tetragonal BaC<sub>2</sub>(001) surface (space group I4/mmm)
functional: r2SCAN+rVV10
surface formation energy: 0.48 J m⁻²

Sc5SiTe5 (space group C2/m)
functional: Ziman's formula (on r2SCAN's electron-phonon coupling, with PBEsol's spin-orbit correction)
r2SCAN phonon-limited temperature coefficient of resistivity α at room temperature with any correction for spin-orbit coupling: 0.369 % per K

RhScO<sub>3</sub> (space group R3c)
functional: DD-RSH-CAM with spin-orbit coupling
computed smallest vertical gap relative to the band gap E<sub>g</sub>, both from DD-RSH-CAM: 0.03 eV

C15 Cr<sub>2</sub>Zr
functional: DFT (PBEsol)
shear modulus G: 56 GPa
elastic modulus: 154 GPa

Sc2WO6 (space group P42/mnm)
functional: r2SCAN meta-GGA
mass per unit volume: 5.82 g/cm^3
E<sub>compound</sub> − E<sub>competing</sub> phases: 9 meV per atom
cohesive energy E<sub>c</sub>: 6.87 eV atom⁻¹

BeZnTe<sub>2</sub> (space group P-4m2)
functional: r2SCAN meta-GGA
magnetization M: 0.00 μ_B/atom

NiCo<sub>3</sub>Mn<sub>4</sub> (space group Im-3m)
functional: r2SCAN meta-GGA
mass per unit volume: 8.06 g/cm^3
E<sub>compound</sub> − E<sub>competing</sub> phases: 45 meV per atom
cohesive energy E<sub>c</sub>: 4.15 eV atom⁻¹
DOS at E<sub>F</sub>: 0.68 per eV per atom

CuNiCo<sub>6</sub>B<sub>4</sub>(110) surface (space group Pm)
functional: r2SCAN meta-GGA
surface formation energy: 2.56 J m⁻²